InBSb2 [Cm]
functional: PBE
mean distance from the B site to its 5 nearest neighbours: 2.487 Å